Computed values

[r2SCAN] ScSnF7 in P21/c, at 300 K: median phonon MFP for thermal transport = 8.9 nm, median speed of heat-carrying phonons = 2.7 km/s, median relaxation time of heat-carrying phonons = 3.2 ps
[r2SCAN+U] NiTaO4 in P2/c, no. 13, at 300 K: median phonon MFP for thermal transport = 36 nm, median speed of heat-carrying phonons = 2.8 km/s, median relaxation time of heat-carrying phonons = 10 ps
[r2SCAN] CuNb2O6 (copper niobate) in P-1, no. 2, at 600 K: median phonon MFP for thermal transport = 8.1 nm, median speed of heat-carrying phonons = 3.0 km/s, median relaxation time of heat-carrying phonons = 2.9 ps
[r2SCAN+U] Ca2FeSbO6 in P21/c, no. 14, at 300 K: median phonon MFP for thermal transport = 37 nm, median speed of heat-carrying phonons = 3.8 km/s, median relaxation time of heat-carrying phonons = 8.0 ps
[r2SCAN] Ca2ZrSnO6 in R3, no. 146, at 600 K: median phonon MFP for thermal transport = 21 nm, median speed of heat-carrying phonons = 3.6 km/s, median relaxation time of heat-carrying phonons = 4.4 ps
[r2SCAN] YScOSe2 in P4/nmm, at 300 K: median phonon MFP for thermal transport = 14 nm, median speed of heat-carrying phonons = 2.6 km/s, median relaxation time of heat-carrying phonons = 5.8 ps
[r2SCAN+U] NiPdO3 in R-3, no. 148, at 300 K: median phonon MFP for thermal transport = 110 nm, median speed of heat-carrying phonons = 3.5 km/s, median relaxation time of heat-carrying phonons = 25 ps
[r2SCAN] ZrS (zirconium monosulfide) in P4/nmm, no. 129, at 300 K: median phonon MFP for thermal transport = 12 nm, median speed of heat-carrying phonons = 2.9 km/s, median relaxation time of heat-carrying phonons = 3.5 ps
[r2SCAN] K2MgH4 in I4/mmm, no. 139, at 300 K: median phonon MFP for thermal transport = 93 nm, median speed of heat-carrying phonons = 3.2 km/s, median relaxation time of heat-carrying phonons = 25 ps
[r2SCAN] CrBe2 in P63/mmc, at 300 K: median phonon MFP for thermal transport = 140 nm, median speed of heat-carrying phonons = 5.7 km/s, median relaxation time of heat-carrying phonons = 25 ps
[r2SCAN] Sc2Se3 in R-3, at 300 K: median phonon MFP for thermal transport = 45 nm, median speed of heat-carrying phonons = 2.5 km/s, median relaxation time of heat-carrying phonons = 17 ps
[r2SCAN] Ca6GaN5 in P63/mcm, no. 193, at 600 K: median phonon MFP for thermal transport = 4.0 nm, median speed of heat-carrying phonons = 3.8 km/s, median relaxation time of heat-carrying phonons = 1.0 ps
[r2SCAN+U] BiCrGeO6 in P42nm, at 600 K: median phonon MFP for thermal transport = 34 nm, median speed of heat-carrying phonons = 3.4 km/s, median relaxation time of heat-carrying phonons = 9.0 ps
[r2SCAN] w-aluminum nitride, at 300 K: median phonon MFP for thermal transport = 270 nm, median speed of heat-carrying phonons = 6.1 km/s, median relaxation time of heat-carrying phonons = 38 ps
[r2SCAN] Y2Cu(SO4)2(TeO3)2 in P-1, no. 2, at 300 K: median phonon MFP for thermal transport = 18 nm, median speed of heat-carrying phonons = 2.5 km/s, median relaxation time of heat-carrying phonons = 6.1 ps
[r2SCAN] Ho(TeO3)Cl in Pnma, no. 62, at 300 K: median phonon MFP for thermal transport = 15 nm, median speed of heat-carrying phonons = 2.0 km/s, median relaxation time of heat-carrying phonons = 5.8 ps